First-principles data

crystal, space group, functional, result
Ag3S4Ta, "P-43m, cubic", Boltzmann equation in r²SCAN, "share of the lattice thermal conductivity that is tunnelling between modes at 300 K by the Boltzmann equation in r2SCAN 4.41 %; ratio of the best direction's lattice thermal conductivity to the worst's at 300 K by the Boltzmann equation in r2SCAN 1.00; lattice thermal conductivity in its worst direction at 300 K by the Boltzmann equation in r2SCAN 2.11 W/(m K); mean width of the phonons, as a share of their frequency, at 300 K by the Boltzmann equation in r2SCAN 6.16 %; mean lattice thermal conductivity at 300 K by the Boltzmann equation in r2SCAN 2.11 W/(m K)"
Cu2GaInS4, "I-4, tetragonal", Boltzmann equation in r²SCAN, "share of the lattice thermal conductivity that is tunnelling between modes at 300 K by the Boltzmann equation in r2SCAN 1.62 %; ratio of the best direction's lattice thermal conductivity to the worst's at 300 K by the Boltzmann equation in r2SCAN 1.02; lattice thermal conductivity in its worst direction at 300 K by the Boltzmann equation in r2SCAN 7.99 W/(m K); mean width of the phonons, as a share of their frequency, at 300 K by the Boltzmann equation in r2SCAN 2.44 %; mean lattice thermal conductivity at 300 K by the Boltzmann equation in r2SCAN 8.09 W/(m K)"
BeCdSi2P4, I-4, Boltzmann equation in r²SCAN, "share of the lattice thermal conductivity that is tunnelling between modes at 300 K by the Boltzmann equation in r2SCAN 0.34 %; ratio of the best direction's lattice thermal conductivity to the worst's at 300 K by the Boltzmann equation in r2SCAN 1.05; lattice thermal conductivity in its worst direction at 300 K by the Boltzmann equation in r2SCAN 19.56 W/(m K); mean width of the phonons, as a share of their frequency, at 300 K by the Boltzmann equation in r2SCAN 0.43 %; mean lattice thermal conductivity at 300 K by the Boltzmann equation in r2SCAN 20.23 W/(m K)"
MgS2Zn, "P-4m2, tetragonal", Boltzmann equation in r²SCAN, "share of the lattice thermal conductivity that is tunnelling between modes at 300 K by the Boltzmann equation in r2SCAN 0.51 %; ratio of the best direction's lattice thermal conductivity to the worst's at 300 K by the Boltzmann equation in r2SCAN 1.26; lattice thermal conductivity in its worst direction at 300 K by the Boltzmann equation in r2SCAN 15.10 W/(m K); mean width of the phonons, as a share of their frequency, at 300 K by the Boltzmann equation in r2SCAN 0.96 %; mean lattice thermal conductivity at 300 K by the Boltzmann equation in r2SCAN 17.67 W/(m K)"
O6SbTiTl, "P312, trigonal", Boltzmann equation in r²SCAN, "share of the lattice thermal conductivity that is tunnelling between modes at 300 K by the Boltzmann equation in r2SCAN 4.08 %; ratio of the best direction's lattice thermal conductivity to the worst's at 300 K by the Boltzmann equation in r2SCAN 1.10; lattice thermal conductivity in its worst direction at 300 K by the Boltzmann equation in r2SCAN 6.04 W/(m K); mean width of the phonons, as a share of their frequency, at 300 K by the Boltzmann equation in r2SCAN 1.82 %; mean lattice thermal conductivity at 300 K by the Boltzmann equation in r2SCAN 6.46 W/(m K); mean lattice thermal conductivity in r2SCAN at 300 K in grains of 20 nm 2.87 W/(m K)"
HfSe4Te, "P2/m, monoclinic", Boltzmann equation in r²SCAN+rVV10, "share of the lattice thermal conductivity that is tunnelling between modes at 300 K by the Boltzmann equation in r2SCAN 3.38 %; ratio of the best direction's lattice thermal conductivity to the worst's at 300 K by the Boltzmann equation in r2SCAN 4.41; lattice thermal conductivity in r2SCAN with dispersion forces at 300 K in the worst direction 1.37 W/(m K); mean width of the phonons, as a share of their frequency, in r2SCAN with dispersion forces at 300 K 3.8 %; mean lattice thermal conductivity at 300 K by the Boltzmann equation in r2SCAN 4.42 W/(m K)"
As2CdK4, "R-3m, rhombohedral", Boltzmann equation in r²SCAN+rVV10, "share of the lattice thermal conductivity that is tunnelling between modes at 300 K by the Boltzmann equation in r2SCAN 9.04 %; ratio of the best direction's lattice thermal conductivity to the worst's at 300 K by the Boltzmann equation in r2SCAN 1.17; lattice thermal conductivity in its worst direction at 300 K by the Boltzmann equation in r2SCAN 1.12 W/(m K); mean width of the phonons, as a share of their frequency, at 300 K by the Boltzmann equation in r2SCAN 3.62 %; mean lattice thermal conductivity in r2SCAN with dispersion forces at 300 K 1.24 W/(m K)"
zinc chromate, "Cmcm, orthorhombic", Boltzmann equation in r²SCAN, "share of the lattice thermal conductivity that is tunnelling between modes at 300 K by the Boltzmann equation in r2SCAN 7.68 %; ratio of the best direction's lattice thermal conductivity to the worst's at 300 K by the Boltzmann equation in r2SCAN 1.64; lattice thermal conductivity in r2SCAN at 300 K in the worst direction 3.68 W/(m K); mean width of the phonons, as a share of their frequency, at 300 K by the Boltzmann equation in r2SCAN 3.08 %; mean lattice thermal conductivity at 300 K by the Boltzmann equation in r2SCAN 4.55 W/(m K)"
BaCeO6SrZr, "P-1, triclinic", Boltzmann equation in r²SCAN, "share of the lattice thermal conductivity that is tunnelling between modes at 300 K by the Boltzmann equation in r2SCAN 34.30 %; ratio of the best direction's lattice thermal conductivity to the worst's at 300 K by the Boltzmann equation in r2SCAN 1.16; lattice thermal conductivity in its worst direction at 300 K by the Boltzmann equation in r2SCAN 1.48 W/(m K); mean width of the phonons, as a share of their frequency, in r2SCAN at 300 K 5.2 %; mean lattice thermal conductivity at 300 K by the Boltzmann equation in r2SCAN 1.61 W/(m K)"
ZnGaAsS, R3m, Boltzmann equation in r²SCAN, "share of the lattice thermal conductivity that is tunnelling between modes at 300 K by the Boltzmann equation in r2SCAN 0.54 %; ratio of the best direction's lattice thermal conductivity to the worst's at 300 K by the Boltzmann equation in r2SCAN 1.02; lattice thermal conductivity in its worst direction at 300 K by the Boltzmann equation in r2SCAN 20.00 W/(m K); mean width of the phonons, as a share of their frequency, at 300 K by the Boltzmann equation in r2SCAN 1.42 %; mean lattice thermal conductivity at 300 K by the Boltzmann equation in r2SCAN 20.29 W/(m K)"
lithium aluminum selenide, "Pna21, orthorhombic", Boltzmann equation in r²SCAN, "share of the lattice thermal conductivity that is tunnelling between modes at 300 K by the Boltzmann equation in r2SCAN 1.16 %; ratio of the best direction's lattice thermal conductivity to the worst's at 300 K by the Boltzmann equation in r2SCAN 1.15; lattice thermal conductivity in its worst direction at 300 K by the Boltzmann equation in r2SCAN 8.54 W/(m K); mean width of the phonons, as a share of their frequency, at 300 K by the Boltzmann equation in r2SCAN 1.24 %; mean lattice thermal conductivity at 300 K by the Boltzmann equation in r2SCAN 9.11 W/(m K)"
calcium-ferrite-type CaGa2O4, -, Boltzmann equation in r²SCAN, "share of the lattice thermal conductivity that is tunnelling between modes at 300 K by the Boltzmann equation in r2SCAN 8.97 %; ratio of the best direction's lattice thermal conductivity to the worst's at 300 K by the Boltzmann equation in r2SCAN 1.72; lattice thermal conductivity in its worst direction at 300 K by the Boltzmann equation in r2SCAN 6.21 W/(m K); mean width of the phonons, as a share of their frequency, at 300 K by the Boltzmann equation in r2SCAN 2.16 %; mean lattice thermal conductivity in r2SCAN at 300 K 7.8 W/(m K)"